Simulation summary

Formula & System & Method & Mean nearest-neighbour (NN) spacing [Å] & Distance between the outermost atomic planes [Å] & Shortest interatomic distance between a substituted site and the remainder of the film [Å] \\
\hline
TaN & film with its surfaces parallel to the (11-20) planes, thickness of about 7 Å, with substitution of the outermost Ta by W & PBEsol & 2.123 & 5.556 & 2.031 \\